First-principles data

| Formula | Case | Functional | Distance from central Li to ligand N [angstrom] | θ(N–Li–N) [deg] |
|---|---|---|---|---|
| gaseous Li(Me-amd)⁺ | doublet, cation of: (N,N'-dimethylacetamidinato)lithium | ωB97X-D3(BJ) | 1.987 | 67 |